With r2SCAN + SOC, we obtain for n-type conduction in V₂O₅ (space group P2₁/c, no. 14) a highest power factor over relaxation time (with a coefficient of at least 100 microvolt per K, 300 K) of 11 ×10¹⁰ W/(m K² s).
Calculations on mobile holes (h⁺) in defect chalcopyrite ZnIn₂Te₄ with r2SCAN + SOC yield a highest power factor over relaxation time (300 K) of 6.1 ×10¹⁰ W/(m K² s), a highest power factor over relaxation time (600 K) of 18 ×10¹⁰ W/(m K² s) and a highest power factor over relaxation time (900 K) of 34 ×10¹⁰ W/(m K² s).